DFT results

surface reaction cyclo[CH(O)CHCHCHCH](ads) → Cp(ads) + O(ads) on Ru(0001) by rev-vdW-DF2 (remark: not checked against measurements) => energy of reaction with all species adsorbed separately -1.49 eV
gas-phase reaction SnH2Cl2 → SnH2Cl + Cl by ωB97M(2)//PBE0-D3(BJ) => bond dissociation enthalpy at 298 K 383.0 kJ mol⁻¹
single iodine atom substituted into the tungsten lattice 3.1 Å beneath the (100) face by BEEF-vdW on rescaled rev-vdW-DF2 geometries (remark: the same calculation in rev-vdW-DF2 missed its lab check on pure metals) => I-for-W substitutional energy with μ(I) = E(HI, gas) − ½E(H2, gas) and μ(W) = E(solid W) per atom 4.94 eV, impurity segregation energy, E(this site) − E(same site type 4.6 Å deep) -0.60 eV
clean Si0.25Ge0.75(001)-2×1, band of the Ge-H stretch of GeH3 bonded to Si (one mode per cell) at the reacting site after the step GeH4(g) → GeH3* + H* (at the two atoms of one dimer (bare Si and bare Si)), simulation cell of 2.5 nm² by r2SCAN+rVV10 (remark: not checked against measurements; this method's intensities are noisy on Si and Ge, and weak ones by twofold or more; the product may have lower forms) => IR intensity per cell with the field normal to the surface 29 km/mol
ferroelectric orthorhombic hafnium dioxide, oxygen self-interstitial, charge -1, spin 1/2, about C1 symmetry, nucleus: O with 3 Hf at 2.03 to 2.18 Å, 2.37 Å from the atom with the most spin by DFT-HSE06 (remark: this charge is never the stable one; the electron may be partly the host's own) => ¹⁷O hyperfine coupling (Axx + Ayy + Azz)/3 -3.96 MHz, axial component of the ¹⁷O hyperfine tensor, (A∥ − A_iso)/2 -3.12 MHz, ¹⁷O nuclear quadrupole coupling e²Qq/h 1.21 MHz, electric field gradient asymmetry parameter 0.61, spin-up minus spin-down electron count in the atom's Voronoi cell 0.016 electrons, atomic s spin population ρs (PAW sphere) 0.001 electrons
diamond cubic Si [Fd-3m], interstitial Tc, charge -1, spin 1, about Td symmetry, nucleus: Si with 4 Si at 2.35 to 2.36 Å, 5.93 Å from the atom with the most spin, mean of 12 alike by DFT-HSE06 (remark: sensitive to the k-mesh; the isotropic part lacks core polarization) => ²⁹Si isotropic hyperfine coupling constant -5.56 MHz, b(²⁹Si) (A∥ = a + 2b) -0.34 MHz
InGaZnO4 (amorphous, quench rate = 3 K/ps), O atom (bonded to 1 Ga and 2 Zn; 2.90 Å from the defect) at interstitial H (charge +1; as a hydroxyl; nearest metals Zn at 2.4 Å, In at 2.7 Å, Zn at 2.9 Å, Ga at 3.0 Å and Zn at 3.0 Å) by LAK on r2SCAN geometries (remark: such values missed their lab check; a learned potential made the glass; includes a lasting rearrangement of the glass) => C_Q(¹⁷O) 3.35 MHz
aqueous Si–N bond hydrolysis in the silicon nitride model cluster Si(NHSiH3)3-NH2 with assistance from H2PO4⁻, extra explicit waters: 3, etchant: 1 M, mechanism: associative by LC-ωPBE-D3(BJ)/SMD//B3LYP-D4 (remark: this method missed its lab check; ωB97M-V's Si-N barriers are far below those from measured etch rates) => Gibbs energy of activation at 25 °C taken as the largest increase from the reactants or any preceding minimum on or off the reaction path 58.3 kJ mol⁻¹, base-10 logarithm of the per-bond Eyring rate in s⁻¹ at 25 °C and an etchant concentration of 1 mol L⁻¹ 2.6